We ran ωB97M-V/SMD//B3LYP-D4 on the initial intermediate in aqueous-phase Si–Ge bond breaking by HF₂⁻ in the Si(OH)₃–GeH₃ cluster model of SiGe (3 further explicit waters, etchant at 1 mol/L, associative path; at this point: adduct) and found that its Si-Ge Wiberg bond order (bond to the leaving group) is 0.85, its intrinsic atomic orbital charge on the central Si is 1.60 e, its intrinsic atomic orbital charge on the leaving Ge is 0.10 e and its Si-F Wiberg bond order (new bond) is 0.44.
We ran ωB97M-V/SMD//B3LYP-D4 on the first transition state in the aqueous oxidation of the Si-Ge bond of SiH2(OH)-Ge(GeH3)3 (a cluster model of SiGe) by HO2⁻ (3 further explicit waters, etchant at 1 mol/L, multistep oxidation; at this point: Si-O forms) and found that its Si-Ge Wiberg bond order (bond to the leaving group) is 0.90, its intrinsic atomic orbital charge on the central Si is 0.95 e, its intrinsic atomic orbital charge on the leaving Ge is -0.18 e and its Si-O Wiberg bond order (forming bond) is 0.19.
When the intermediate in the aqueous oxidation of the Si-Ge bond of Si(OSiH3)3-GeH3 (a cluster model of SiGe under its native oxide) by peracetic acid (3 further explicit waters, etchant at 1 mol/L, multistep oxidation; at this point: adduct) is calculated with ωB97M-V/SMD//B3LYP-D4, the Si-Ge Wiberg bond order (bond to the leaving group) is 0.81, the intrinsic atomic orbital charge on the central Si is 1.52 e and the intrinsic atomic orbital charge on the leaving Ge is 0.14 e.
When transition state 2 of the aqueous-phase SiH₂F-GeH₃ + HF reaction (Si–Ge scission, cluster model of SiGe) (3 further explicit waters, etchant at 1 mol/L, associative path; at this point: Si-Ge breaks) is calculated with ωB97M-V/SMD//B3LYP-D4, the Si-Ge Wiberg bond order (bond to the leaving group) is 0.39, the intrinsic atomic orbital charge on the central Si is 1.35 e and the intrinsic atomic orbital charge on the leaving Ge is -0.26 e.
We ran ωB97M-V/SMD//B3LYP-D4 on the first intermediate in the aqueous cleavage of the Si-Ge bond of SiH(GeH3)(SiH3)-GeH3 (a cluster model of SiGe) by F⁻ (3 further explicit waters, etchant at 1 mol/L, associative path; at this point: adduct) and found that its Si-Ge Wiberg bond order (bond to the leaving group) is 0.96, its intrinsic atomic orbital charge on the central Si is 0.41 e, its intrinsic atomic orbital charge on the leaving Ge is 0.19 e and its Si-F Wiberg bond order (new bond) is 0.26.
When the first transition state in the aqueous oxidation of the Si-Ge bond of SiF3-GeH3 (a cluster model of SiGe) by peracetic acid (3 further explicit waters, etchant at 1 mol/L, multistep oxidation; at this point: Si-O forms and H transfer) is calculated with ωB97M-V/SMD//B3LYP-D4, the Si-Ge Wiberg bond order (bond to the leaving group) is 0.91, the intrinsic atomic orbital charge on the central Si is 1.66 e, the intrinsic atomic orbital charge on the leaving Ge is 0.17 e and the Si-O Wiberg bond order (forming bond) is 0.28.
When the first TS on the Si–Ge cleavage pathway for water attack on the SiGe model cluster SiH₂F-GeH₃ in aqueous solution (3 further explicit waters, in pure water, associative path; at this point: Si-O forms and 2 H transfers) is calculated with ωB97M-V/SMD//B3LYP-D4, the Si-Ge Wiberg bond order (bond to the leaving group) is 0.93, the intrinsic atomic orbital charge on the central Si is 0.97 e, the intrinsic atomic orbital charge on the leaving Ge is 0.14 e and the Si-O Wiberg bond order (forming bond) is 0.45.
We ran ωB97M-V/SMD//B3LYP-D4 on the first intermediate in the aqueous cleavage of the Si-Ge bond of Si(GeH3)(OH)2-GeH3 (a cluster model of SiGe) by water (3 further explicit waters, in pure water, associative path; at this point: adduct) and found that its Si-Ge Wiberg bond order (bond to the leaving group) is 0.66, its intrinsic atomic orbital charge on the central Si is 1.31 e and its intrinsic atomic orbital charge on the leaving Ge is -0.07 e.